Computed values

r2SCAN shifted to the HSE06 gap predicts that PbCrIO6 (P312, No. 149) has a long-wavelength refractive index of 2.08, an ε_inf of 4.31, a refractive index at a wavelength of 589 nm of 2.15, a Δn(λ → ∞) of 0.070, a birefringence at 589 nm of 0.089 and an Abbe number (νd) of 20.
r2SCAN+rVV10 shifted to the HSE06 gap gives Cu3(TeO3)2Cl2 (C2/m, No. 12) a long-wavelength refractive index of 2.04, an ε_inf of 4.15, a refractive index at a wavelength of 589 nm of 2.12, a Δn(λ → ∞) of 0.283, a birefringence at 589 nm of 0.350 and an Abbe number (νd) of 15.
r2SCAN+rVV10 shifted to the HSE06 gap predicts that Cs4PrAc3S8 (R-3m) has a long-wavelength refractive index of 2.10, an ε_inf of 4.39, a refractive index at a wavelength of 589 nm of 2.19, a Δn(λ → ∞) of 0.068, a birefringence at 589 nm of 0.085 and an Abbe number (νd) of 16.
r2SCAN shifted to the HSE06 gap gives Al3Si2O7(OH)3 (P-1) a long-wavelength refractive index of 1.64, an ε_inf of 2.68, a refractive index at a wavelength of 589 nm of 1.65, a Δn(λ → ∞) of 0.034, a birefringence at 589 nm of 0.034 and an Abbe number (νd) of 93.
r2SCAN shifted to the HSE06 gap with spin–orbit coupling predicts that K2Na4BiSb (P-6m2, No. 187) has a long-wavelength refractive index of 3.44, an ε_inf of 11.9, a refractive index at a wavelength of 589 nm of 3.25, a Δn(λ → ∞) of 0.338, a birefringence at 589 nm of 0.537 and a photon energy at which the direct absorption coefficient reaches 1 μm⁻¹ of 0.31 eV.
r2SCAN shifted to the HSE06 gap predicts that Li4TeO5 (P-1, No. 2) has a long-wavelength refractive index of 1.78, an ε_inf of 3.17, a refractive index at a wavelength of 589 nm of 1.80, a Δn(λ → ∞) of 0.030, a birefringence at 589 nm of 0.033 and an Abbe number (νd) of 48.
r2SCAN shifted to the HSE06 gap gives Al10Si2O19 (Pm, No. 6) a long-wavelength refractive index of 1.60, an ε_inf of 2.55, a refractive index at a wavelength of 589 nm of 1.61, a Δn(λ → ∞) of 0.015, a birefringence at 589 nm of 0.015 and an Abbe number (νd) of 77.
r2SCAN shifted to the HSE06 gap predicts that NbOF3 (P2_12_12_1, No. 19) has a long-wavelength refractive index of 1.79, an ε_inf of 3.21, a refractive index at a wavelength of 589 nm of 1.82, a Δn(λ → ∞) of 0.082, a birefringence at 589 nm of 0.096 and an Abbe number (νd) of 33.
r2SCAN+rVV10 shifted to the HSE06 gap predicts that C13H12Cl2O6Zn (P-1, No. 2) has a long-wavelength refractive index of 1.76, an ε_inf of 3.10, a refractive index at a wavelength of 589 nm of 1.82, a Δn(λ → ∞) of 0.256, a birefringence at 589 nm of 0.318 and an Abbe number (νd) of 16.
r2SCAN+U shifted to the HSE06 gap predicts that FeMoO4F (P4/nmm) has a long-wavelength refractive index of 2.05, an ε_inf of 4.19, a refractive index at a wavelength of 589 nm of 2.13, a Δn(λ → ∞) of 0.172, a birefringence at 589 nm of 0.209 and an Abbe number (νd) of 18.
r2SCAN+U shifted to the HSE06 gap gives β-RbMnCl3·2H2O a long-wavelength refractive index of 1.63, an ε_inf of 2.67, a refractive index at a wavelength of 589 nm of 1.65, a Δn(λ → ∞) of 0.067, a birefringence at 589 nm of 0.071 and an Abbe number (νd) of 48.
r2SCAN+rVV10 shifted to the HSE06 gap predicts that Tl3BrF2 (P2_1/m, No. 11) has a long-wavelength refractive index of 2.16, an ε_inf of 4.67, a refractive index at a wavelength of 589 nm of 2.27, a Δn(λ → ∞) of 0.052, a birefringence at 589 nm of 0.065 and an Abbe number (νd) of 14.
r2SCAN shifted to the HSE06 gap gives Cu2CdSiTe2S2 (C2) a long-wavelength refractive index of 2.83, an ε_inf of 8.00, a refractive index at a wavelength of 589 nm of 3.21, a Δn(λ → ∞) of 0.113, a birefringence at 589 nm of 0.115 and a photon energy at which the direct absorption coefficient reaches 1 μm⁻¹ of 1.75 eV.
r2SCAN shifted to the HSE06 gap gives AcInO2Se (P2_1/m, No. 11) a long-wavelength refractive index of 2.10, an ε_inf of 4.39, a refractive index at a wavelength of 589 nm of 2.18, a Δn(λ → ∞) of 0.177, a birefringence at 589 nm of 0.204 and a photon energy at which the direct absorption coefficient reaches 1 μm⁻¹ of 2.87 eV.
r2SCAN shifted to the HSE06 gap gives CaOBr2 (Cm, No. 8) a long-wavelength refractive index of 1.92, an ε_inf of 3.70, a refractive index at a wavelength of 589 nm of 1.99, a Δn(λ → ∞) of 0.514, a birefringence at 589 nm of 0.599 and an Abbe number (νd) of 20.
r2SCAN+U shifted to the HSE06 gap gives Bi2MnGaO6 (P1) a long-wavelength refractive index of 2.34, an ε_inf of 5.47, a refractive index at a wavelength of 589 nm of 2.45, a Δn(λ → ∞) of 0.143, a birefringence at 589 nm of 0.153 and a photon energy at which the direct absorption coefficient reaches 1 μm⁻¹ of 2.73 eV.